First-principles data

| Crystal | Space group | System | Functional | Remark | Result |
|---|---|---|---|---|---|
| hydrogen-terminated Si-face 4H-SiC(0001) surface (one H on each surface Si) | - | band of the symmetric N-C stretch of CH3 bonded to N (mixed with the rock of CH3 bonded to N; 3 modes per cell) at the reacting site after the step Si-H* + Hf(NMe2)4 → Si-Hf(NMe2)3* + HNMe2, 1.0 nm² cell | r²SCAN+rVV10 | the product may have lower forms | intensity-weighted ⟨ν̃_harm⟩ 964 cm^-1; ω_harm (D in place of H) 832 cm^-1 |
| (0001) surface of β-Si3N4 with NH2 and NH coverages of 6.0 and 6.0 nm⁻² | - | C atom (in a molecule with no bond to the surface; bonded to H, 2 C and Ru; one of 5 alike) of intact adsorbed (2,4-dimethylpentadienyl)(ethylcyclopentadienyl)ruthenium, coverage 0.67 per nm² | HSE06 ΔSCF on r²SCAN+rVV10 geometries | its lab check passed, but had no case like this | C 1s core ionization energy (relative to the vacuum level of the surface with no adsorbate, calibrated using one experimental peak) 289.41 eV |
| hafnium zirconate | Pc, no. 7 | Al(Hf)–Ta(Hf) complex, polar orthorhombic phase, Hf and Zr in alternate (001) planes, charge -1, spin 1/2, about C1 symmetry, nucleus: Zr with 7 O at 2.02 to 2.31 Å, 3.43 Å from the atom with the most spin | PBEsol on HSE06 geometries | hardly checked against measurements for such a metal; the isotropic part is numerically unsure by about 3 MHz; the isotropic part lacks core polarization | isotropic ⁹¹Zr HFCC -5.80 MHz |
| hydroxylated (001) surface of anatase TiO2 with 4.7 terminal OH groups per nm² | - | O atom (in C3H9O3Ti; bonded to C and Ti, and to Ti of the surface) of the adsorbed product of the step O-H* + Ti(OMe)4 → O-Ti(OMe)3* + MeOH, coverage 0.78 per nm² | PBEsol ΔSCF on r²SCAN+rVV10 geometries | not checked against measurements; the real surface's full reconstruction is left out; the product may have lower forms | core-level O 1s binding-energy shift (relative to O bonded to C and Ti in gaseous Ti(OMe)4) 0.25 eV |
| H_i defect in amorphous In-Mg-Zn oxide, cation ratio In:Mg:Zn = 3:1:2 | - | mean over sites | HISS | a learned potential made the glass; not checked against measurements; in r2SCAN it would probably ionise first at some sites | lowest barrier for a single H hop between metal atoms, charge state -1 0.78 eV |
| near-interface V_Ga, fully strained (pseudomorphic) Al0.5Ga0.5N on GaN(0001) | - | 3.5 Å into the Al0.5Ga0.5N from interface 2, the N face, (000-1), of GaN against Al0.5Ga0.5N, at a site bonded to 4 N | HSE06 | one site in one model; this method missed its lab check | thermodynamic charge transition level ε(-1/-2) referenced to the Al0.5Ga0.5N valence band maximum 2.07 eV; (-1/-2) charge transition level below the CBM of Al0.5Ga0.5N 2.07 eV; thermodynamic charge transition level ε(-2/-3) referenced to the GaN valence band maximum 2.02 eV; (-2/-3) charge transition level below the CBM of GaN 1.19 eV; thermodynamic charge transition level ε(-2/-3) referenced to the Al0.5Ga0.5N valence band maximum 2.43 eV; (-2/-3) charge transition level below the CBM of Al0.5Ga0.5N 1.71 eV |
| the aqueous cleavage of the Si-H bond of Si(SiH3)F2-H (a cluster model of silicon) by acid hydrolysis with H3O⁺ | - | 3 further explicit waters, etchant at 1 mol/L, associative path | DLPNO-CCSD(T)/CBS//B3LYP-D4 plus ωB97M-V/SMD solvation | this method missed its lab check; in ωB97M-V/SMD it lies below a neighboring minimum, so is no barrier from that side; probably too high, as the hydronium must stay beside the bond | ΔG‡(TS2, H transfer) measured from the separated reactants at 25 °C 76.6 kJ/mol |
| bare TiN(100) | - | Si atom (bonded to 4 Br, and to N of the surface) of intact adsorbed SiBr4, coverage 0.86 per nm² | r²SCAN ΔSCF on r²SCAN+rVV10 geometries | not checked against measurements; partly dissociated, with a bond stretched by over 18%; at best metastable, as a reacted form is lower | work-function-corrected Si 2p3/2 binding energy shift vs. Si with 4 bonded Br neighbours in SiBr4 vapour (Φ of the adsorbate-free surface added) -6.11 eV; Si 2p3/2 binding-energy shift excluding final-state relaxation, with the pre-adsorption surface work function added (reference: Si bonded to 4 Br in gas-phase SiBr4) -3.76 eV; final-state (FS) term of the Si 2p3/2 CLS (ref. Si bound to 4 Br in SiBr4 gas, adsorbate-free surface WF added) -2.35 eV |
| zinc-blende gallium monoarsenide | - | O(As)–Si(Ga) complex, charge +1, spin 1/2, about C1 symmetry, nucleus: Ga with 4 As at 2.45 to 2.46 Å, 4.08 Å from the atom with the most spin | HSE06 | this charge is never the stable one; the isotropic part lacks core polarization | smallest-magnitude principal value of the ⁶⁹Ga hyperfine tensor 102 MHz; ⁶⁹Ga A-tensor eigenvalue of intermediate magnitude 104 MHz; ⁶⁹Ga principal hyperfine coupling constant (largest in magnitude) 119 MHz |
| cristobalite-like germanium(IV) selenide | I-42d, no. 122 | F(Se) center | r²SCAN+rVV10 with HSE06 band edges | a charge may not be stable; an unsure finite-size correction; may be too deep; this method missed its lab check | (-/3-) charge transition level above the VBM 2.20 eV; (-/3-) charge transition level below the CBM 0.17 eV |
| complex of Rh(CH3)2F4 with Al(CH3)2F formed when Rh(CH3)F5 and Al(CH3)3 exchange ligands in the gas phase | - | quartet | ωB97X-D3(BJ) | - | scissile Rh–F bond distance 3.84 Å; Mayer bond index of the Rh-F bond that the reaction cleaves 0.00; scissile Al–C bond distance 3.64 Å; Mayer bond index of the Al-C bond that the reaction cleaves 0.00; separation of the rhodium and carbon atoms between which the reaction forms a bond 2.02 Å; MBO of the Rh–C bond that forms in the reaction 0.97 |
| interstitial Ga near the interface of amorphous SiO2 on amorphous InGaZnO4 (model 2) | - | 2.3 Å into the amorphous SiO2 from interface 2, bonded to 4 O at charge +3, bonded to 1 O at charge +1 | HSE06 | one site in one model; not converged with the cell's size; its depth differs with its charge; this method missed its lab check | effective U for charge state +2 -1.05 eV |
| one Ga atom on the otherwise adsorbate-free, distorted (100) surface of cubic TaN | - | - | rev-vdW-DF2 | a soft, vacancy-free slab, unlike the real crystal | nearest N neighbor distance in the transition-state geometry of the most favorable hop 2.62 Å; vertical distance above the clean surface's outermost atom at the saddle of the minimum-barrier hop 1.74 Å; atoms-in-molecules (AIM) charge at the saddle point of the minimum-barrier hop 0.08 e; magnitude of the adatom's Hirshfeld spin moment at the transition state of the lowest-barrier hop 0.00 Bohr magnetons |
| hydroxylated (101) surface of α-cristobalite SiO2, 4.9 OH nm⁻², all single silanols | - | reaction O-Co(C5H5)* + iPrOH → O-Co(OiPr)* + CpH (co-reactant's ligand exchange; following O-H* + CoCp2 → O-Co(C5H5)* + CpH; the grafted Co is bonded to one O and one OH of the surface), 1.63 nm² cell | ωB97M-V//r²SCAN+rVV10 | not checked against measurements; a second program differs on some of this step's energies; the reference surface isn't in its lowest form; the reference surface relaxed to a lower form | overall reaction energy, from separated reactants to separated products 0.51 eV; reaction energy to the adsorbed product state, referenced to the separated reactants, before desorption -0.18 eV; energy required to desorb the gaseous product 0.69 eV |
| amorphous In-Zn oxide (In:Zn = 1:1) | - | hydroxyl's O at interstitial H (charge +1) | HSE06 on r²SCAN geometries | such values missed their lab check; a learned potential made the glass; some sites aren't minima in HSE06; some sites include a lasting rearrangement of the glass | unsigned ¹⁷O QCC (C_Q), avg. of 28 sites 4.77 MHz; 28-site minimum of the magnitude of C_Q = eQV_zz/h for O-17 2.03 MHz; 28-site maximum of the magnitude of C_Q = eQV_zz/h for O-17 6.94 MHz; site-to-site variation in the absolute ¹⁷O quadrupole coupling constant C_Q (1σ, 28 sites) 1.13 MHz; mean magnitude of the ¹⁷O quadrupolar coupling constant C_Q over the 9 sites coordinated by 2 In and 1 Zn 4.50 MHz; site-averaged ¹⁷O quadrupolar coupling magnitude abs(C_Q) over 8 sites bonded to 3 In 4.78 MHz |
| product complex of the gas-phase ligand exchange W((CH3)3CN)2(N(CH3)2)2 + AlH3 → WH((CH3)3CN)2(N(CH3)2) + AlH2(N(CH3)2) | - | singlet | PBE0-D3(BJ)//ωB97X-D3(BJ) | not checked against measurements | enthalpy at 298 K with respect to the infinitely separated reactants -196.3 kJ/mol |
| tungsten silicide | I4/mmm, no. 139 | Ga(W) center | r2SCAN | not checked against measurements; may not be converged with the cell's size | heat of solution of gallium (references: bulk Ga and bulk W) 4.64 eV |
| a bilayer of PtSSe (Se-Pt-S from the bottom) on SnS2 in AbC CbA stacking | - | sites lettered from the bottom, anions in capitals, strained to a common lattice | optB86b-vdW | not checked against measurements; sensitive to the choice of valence shells | total energy relative to the AbC AcB stacking 81.39 meV per unit cell; d_int (distance between the layers' facing atomic planes) 3.670 Å |
| F-43m phase of AlP with Ge-for-P substitution at 6.25% of the P positions (doping level 1.5×10²¹ cm⁻³) | - | periodic array of neutral dopants, at the undoped r2SCAN lattice, no spin-orbit coupling | LAK on r²SCAN geometries | not checked against measurements; its carriers are neither clearly free nor bound | shift of the conduction band minimum on doping, referenced to the host atomic cores 0.073 eV; Bloch spectral weight of the CB edge 99 %; Ge contribution to the conduction band minimum 2.3 % |
| BiSbTe3 | P2/m, no. 10 | C(Sb) center, an ordered alloy | DD-RSH-CAM | - | shortest C–Te bond length, q = +1 2.07 Å; off-center distance of the C dopant, charge state +1 1.35 Å; shortest C–Te bond length, q = 0 2.09 Å; off-center distance of the C dopant, charge state 0 1.30 Å; shortest C–Te bond length, q = -1 2.24 Å; off-center distance of the C dopant, charge state -1 0.57 Å |
| amorphous In-Ga oxide (In:Ga = 3:1) | - | Ga atom (bonded to 5 O; 2.77 Å from the defect) at an O vacancy holding one H (charge -1; as H on metal; the missing O was bonded to 3 In and 1 Ga; nearest metals Ga at 1.7 Å, In at 1.9 Å, In at 2.4 Å, In at 2.5 Å and In at 3.6 Å) | HSE06 on r²SCAN geometries | such values missed their lab check; a learned potential made the glass; it may ionize in a larger cell; metals trap two of the electrons, and in HSE06 such forms are almost never as stable as charge +1 | gallium-71 quadrupolar coupling C_Q 6.2 MHz |
| tantalum diffusion along the Σ5 (210)[001] symmetric tilt grain boundary in fcc rhodium | - | - | r2SCAN | this method missed its lab check | energy barrier for migration along [001] of the pair formed by Ta on a Rh site and a Rh vacancy 1.22 eV; energy barrier for migration along [1-20] of the pair formed by Ta on a Rh site and a Rh vacancy 1.46 eV; Em(Ta_i) along [001], interstitial or interstitialcy 1.25 eV; Em(Ta_i) along [1-20], interstitial or interstitialcy 1.63 eV |
| dimerized silicon (100)-(2×1) with one Si–H bond per dimer atom | - | reaction Si-H* + PCl3 → Si-PCl2* + HCl (ligand exchange on a hydrogen-ended surface), 1.18 nm² cell | rev-vdW-DF2//r²SCAN+rVV10 | not checked against measurements; a lower path may exist | activation energy from the adsorbed state 1.62 eV; energy of the transition state with respect to the infinitely separated reactants 1.30 eV; Ea,rev (from adsorbed products) 1.62 eV; overall barrier height including desorption, max(Ej − Ei) over all states i and later states j 1.62 eV |
| a-SiOCN containing 11 at.% H (Si40O40N18C10H14 cell) | - | reaction Si-O + HBr → Si-Br + H-O of one molecule with one Si-O bond, at one 1.63 Å bond picked for a low transition state, with the attacked Si bonded to 4 O, and the leaving O to 2 Si at an angle of 144° to the bond | r²SCAN+rVV10 | the glass is a bond-switching model | zero-point energy correction to the pre-reaction complex energy (relative to the free gas and the empty glass) 0.04 eV; ZPE(products) − ZPE(free reactant molecule) − ZPE(empty glass) 0.14 eV |
| zinc blende Al0.75Sc0.25N with Mg on 8.33% of the cation sites and Ti on 8.33% of the cation sites | - | stress-free, one quasi-random Al28Sc12Ti4Mg4N48 cell | r²SCAN+rVV10 | not checked against measurements | total energy relative to the wurtzite structure 115.7 meV per formula unit |
| first intermediate for Si-N bond breaking with aqueous HF2⁻ as the etching species (SiCN represented by the SiF3-N(CH3)2 cluster) | - | 3 further explicit waters, etchant at 1 mol/L, associative path; at this point: adduct | ωB97M-V/SMD//B3LYP-D4 | - | Wiberg bond index of the Si–N bond to the leaving group 0.72; intrinsic atomic orbital partial charge on the central silicon atom 1.98 e; IAO atomic charge on the departing N atom -0.70 e |
| Al2SiO5 in the amorphous state | - | reaction Al-O + NH3 → Al-NH2 + H-O of one molecule with one Al-O bond, at one 1.8 Å bond picked as typical, with the attacked Al bonded to 4 O, and the leaving O to 3 Al at angles of 123° and 127° to the bond | rev-vdW-DF2 on r²SCAN+rVV10 geometries | barely checked against measurements; a learned potential made the glass; other bonds change too; probably about 0.2 eV too low, to judge by coupled cluster on molecules; the search is unsure in glasses with a metal; the attacked bond doesn't fully break | energy of the activated complex relative to the free gas and the bare glass 3.00 eV |
| indium gallium zinc oxide | P2/m, no. 10 | N(O)–N(O) complex, Ga and Zn ordered in rows, charge -1, spin 1/2, on the O site with 2 Ga and 2 Zn at a mean 2.03 Å and the O site with 2 Ga and 2 Zn at a mean 2.03 Å, about C1 symmetry, nucleus: Ga with 2 N at 1.87 to 1.94 Å and 2 O at 1.90 to 1.98 Å, 1.94 Å from the atom with the most spin | DD-PBE0 on HSE06 geometries | the isotropic part lacks core polarization | A_iso(⁶⁹Ga) -97.2 MHz; Ga-69 dipolar hyperfine constant A_dip (A∥ = A_iso + 2A_dip) -1.64 MHz |
| amorphous gallium zinc oxide with an atomic Ga:Zn ratio of 1:5 | - | Zn atom (bonded to 4 O; 2.52 Å from the defect) at an O vacancy holding one H (charge +1; as H on metal; the missing O was bonded to 1 Ga and 3 Zn; nearest metals Ga at 1.8 Å, Zn at 2.0 Å, Zn at 2.5 Å, Zn at 2.7 Å and Ga at 3.2 Å) | LAK on r²SCAN geometries | such values missed their lab check; a learned potential made the glass | ⁶⁷Zn quadrupolar coupling constant C_Q 29.5 MHz |
| reaction Hf(CH3O)(MeCp)(CH3)* → Hf(MeCp)(CH3)* + CH3O* on Hf/N-terminated HfN(100) | - | - | optB88-vdW//rev-vdW-DF2 | this method puts whole depositions too far uphill | energy of reaction with all species adsorbed separately 0.48 eV |
| 3-atom nickel nucleus on the clean RuO2(110) surface | - | lowest heaped or upright form | PBEsol | the slab's magnetism may be an artefact | minimum intra-cluster Ni-Ni bond length 2.18 Å; minimum distance to surface O atoms 1.86 Å; qB(cluster) 1.00 e; Hirshfeld-partitioned net spin moment on the supported cluster 2.7 Bohr magnetons; cluster/support interaction energy with the isolated cluster kept at its adsorbed geometry (positive for attraction) 6.02 eV |
| otherwise bare AlAs(110) | - | reaction C2H5* + H* → C2H6(g) (recombinative desorption) at two bonded surface atoms (Al-C2H5 and As-H), 1.36 nm² cell | r²SCAN+rVV10 | this method missed its lab check on barriers; a higher saddle may lie on the way | activation energy 1.25 eV; activation energy of the reverse reaction starting from the adsorbed products 1.55 eV |